ωB97X-D3(BJ) run on the product complex of the gas-phase ligand exchange BBr3 + Al(C2H5)3 → BBr2CH2CH3 + Al(C2H5)2Br, singlet finished: B-Br distance (bond that the reaction breaks) = 2.14 Å, B-Br Mayer bond order (bond that the reaction breaks) = 0.77, Al-C distance (bond that the reaction breaks) = 4.22 Å, Al-C Mayer bond order (bond that the reaction breaks) = 0.00, B-C distance (bond that the reaction forms) = 1.58 Å, B-C Mayer bond order (bond that the reaction forms) = 1.20
ωB97X-D3(BJ) run on the gas-phase insertion BBr3 + GeH2 → BBr2GeH2Br finished: B-Br distance (broken bond, in the product) = 3.56 Å, B-Br Mayer bond order (broken bond, in the product) = 0.02, B-Ge distance (new bond in the product) = 2.06 Å, B-Ge Mayer bond order (new bond in the product) = 0.94, Ge-Br distance (new bond in the product) = 2.30 Å, Ge-Br Mayer bond order (new bond in the product) = 1.01